{"compound": "ordered SnS0.5Se1.5", "space_group": "P3m1", "system": "neutral sulfur-on-tin antisite defect (next to 6 Se), 24-atom cell, from the pure elements", "method": "r2SCAN+D3(BJ)", "remark": "doubtful: it includes the strain energy of another functional's geometry", "E_f [eV]": 2.61}
{"compound": "Sb6SeTe8", "space_group": "P1", "system": "neutral Te vacancy (site 2 of 8), 30-atom cell, from the pure elements", "method": "GGA-PBE", "E_f [eV]": 1.41}
{"compound": "hcp Al", "system": "neutral interstitial hydrogen, 48-atom cell, from the pure elements", "method": "GGA-PBE", "remark": "doubtful: it includes the strain energy of another functional's geometry", "E_f [eV]": 0.75}
{"compound": "Ga3Al3N5P", "space_group": "P3m1", "system": "neutral gallium vacancy (site 1 of 3), 36-atom cell, from the pure elements", "method": "SCAN", "remark": "doubtful: it includes the strain energy of another functional's geometry", "E_f [eV]": 4.36}
{"compound": "GaAlNAs", "space_group": "P3m1", "system": "neutral nitrogen vacancy, 36-atom cell, from the pure elements", "method": "GGA-PBEsol", "E_f [eV]": 1.23}
{"compound": "In3AlGa2P3As3", "space_group": "P31m", "system": "neutral interstitial hydrogen, 36-atom cell, from the pure elements", "method": "LDA", "remark": "doubtful: it includes the strain energy of another functional's geometry", "E_f [eV]": 0.87}
{"compound": "In3Ga2AlP6", "space_group": "P3m1", "system": "neutral native gallium interstitial, 36-atom cell, from the pure elements", "method": "GGA-PBE", "remark": "doubtful: it includes the strain energy of another functional's geometry", "E_f [eV]": 3.20}
{"compound": "CoPt2Ni", "space_group": "P2/m", "system": "neutral platinum vacancy (site 1 of 2), 32-atom cell, from the pure elements", "method": "MACE-MPA-0 (machine-learned potential)", "E_f [eV]": 1.82}
{"compound": "HfNi2Si2", "space_group": "I4/mmm", "system": "neutral Hf vacancy, 25-atom cell, from the pure elements", "method": "r²SCAN", "E_f [eV]": 3.95}
{"compound": "HfTa2Si6", "space_group": "C222", "system": "neutral interstitial nitrogen, 36-atom cell, from the pure elements", "method": "GGA-PBEsol", "E_f [eV]": 0.73}
{"compound": "PbSiGe2", "space_group": "Pmn2_1", "system": "neutral lead-on-silicon antisite defect, 32-atom cell, from the pure elements", "method": "r²SCAN", "E_f [eV]": 0.51}
{"compound": "ordered In0.5Al0.5Sb", "space_group": "R3m", "system": "neutral aluminum-on-indium antisite defect, 28-atom cell, from the pure elements", "method": "r2SCAN+rVV10", "remark": "doubtful: it includes the strain energy of another functional's geometry", "E_f [eV]": -0.11}
{"compound": "ordered W0.5Mo0.5STe", "space_group": "P-6m2", "system": "neutral molybdenum-on-tungsten antisite defect, 24-atom cell, from the pure elements", "method": "LDA", "remark": "doubtful: it includes the strain energy of another functional's geometry", "E_f [eV]": -0.23}
{"compound": "BiFeO2S", "space_group": "P4mm", "system": "neutral iron-on-bismuth antisite defect, 30-atom cell, from the pure elements", "method": "GGA-PBE", "E_f [eV]": 1.39}
{"compound": "HfTaC2", "space_group": "R-3m", "system": "neutral Ta vacancy, 28-atom cell, from the pure elements", "method": "LDA", "E_f [eV]": 6.82}
{"compound": "Sc2Ge2Te5", "space_group": "P-3m1", "system": "neutral tellurium vacancy (next to 3 Sc), 36-atom cell, from the pure elements", "method": "SevenNet-0 (machine-learned potential)", "remark": "doubtful: it includes the strain energy of another functional's geometry", "E_f [eV]": 2.09}
{"compound": "ordered MgSn0.25Si0.75N2", "space_group": "P-4", "system": "neutral interstitial hydrogen, 32-atom cell, from the pure elements", "method": "r²SCAN", "remark": "doubtful: it includes the strain energy of another functional's geometry", "E_f [eV]": 2.68}
{"compound": "Ba2BiTaO6", "space_group": "Pm", "system": "neutral interstitial hydrogen, 30-atom cell, from the pure elements", "method": "GGA-PBE", "E_f [eV]": 1.45}
{"compound": "ordered In0.25Ga0.25Al0.5N", "space_group": "Cm", "system": "neutral nitrogen-on-gallium antisite defect, 32-atom cell, from the pure elements", "method": "SevenNet-l3i5 (machine-learned potential)", "E_f [eV]": 5.97}
{"compound": "C15 HfZn2", "space_group": "Fd-3m", "system": "neutral Zn-on-Hf antisite, 24-atom cell, Hf-rich", "method": "r²SCAN", "remark": "doubtful: it includes the strain energy of another functional's geometry", "E_f [eV]": 0.85}
{"compound": "HfCoNiSi2", "space_group": "I-4m2", "system": "neutral nickel-on-silicon antisite defect, 25-atom cell, from the pure elements", "method": "GGA-PBEsol", "E_f [eV]": 1.44}
{"compound": "low cristobalite (SiO2)", "system": "neutral silicon vacancy, 24-atom cell, O-rich", "method": "PBE+D4", "remark": "doubtful: it includes the strain energy of another functional's geometry", "E_f [eV]": 7.07}
{"compound": "Cd3SSeTe", "space_group": "Imm2", "system": "neutral tellurium-on-sulfur antisite defect, 30-atom cell, from the pure elements", "method": "LDA", "remark": "doubtful: it includes the strain energy of another functional's geometry", "E_f [eV]": 0.17}
{"compound": "ordered Mg0.5Hg0.5S", "space_group": "R3m", "system": "neutral sulfur vacancy (next to 1 Hg and 3 Mg), 28-atom cell, from the pure elements", "method": "MACE-MPA-0 (machine-learned potential)", "E_f [eV]": 2.44}
{"compound": "ordered ScZnIn0.5Ga0.5O4", "space_group": "Cm", "system": "neutral scandium vacancy (site 2 of 2), 28-atom cell, from the pure elements", "method": "PW91", "remark": "doubtful: it includes the strain energy of another functional's geometry", "E_f [eV]": 11.94}
{"compound": "NbMo3S7Se", "space_group": "P3m1", "system": "neutral Mo vacancy (site 1 of 3), 36-atom cell, from the pure elements", "method": "PBE+D3(BJ)", "E_f [eV]": 5.77}
{"compound": "zinc-blende CuI", "system": "neutral copper-on-iodine antisite defect, 32-atom cell, Cu-rich", "method": "LDA", "E_f [eV]": 3.18}
{"compound": "Ni3S4", "space_group": "I4_1/amd", "system": "neutral nickel-on-sulfur antisite defect, 28-atom cell, S-rich", "method": "SevenNet-0 (machine-learned potential)", "E_f [eV]": 2.52}
{"compound": "Cd3SSe2", "space_group": "P-3m1", "system": "neutral Se-on-S antisite, 24-atom cell, from the pure elements", "method": "PET-MAD-S 1.6 (machine-learned potential)", "E_f [eV]": 0.18}
{"compound": "WGeSi", "space_group": "I4mm", "system": "neutral silicon vacancy, 27-atom cell, from the pure elements", "method": "LDA", "remark": "doubtful: it includes the strain energy of another functional's geometry", "E_f [eV]": 2.15}
{"compound": "ordered Hf0.75Zr0.25S2", "space_group": "C2/m", "system": "neutral sulfur vacancy (site 4 of 4), 24-atom cell, from the pure elements", "method": "MACE-MPA-0 (machine-learned potential)", "remark": "doubtful: it includes the strain energy of another functional's geometry", "E_f [eV]": 2.88}
{"compound": "ordered NbS1.5Se0.5", "space_group": "P3m1", "system": "neutral selenium vacancy (site 2 of 2), 36-atom cell, from the pure elements", "method": "GGA-PBE", "remark": "doubtful: it includes the strain energy of another functional's geometry", "E_f [eV]": 1.78}